Within r²SCAN, NbPt7 (C2/m) is found to have a D(E_F) of 0.70 per eV per atom.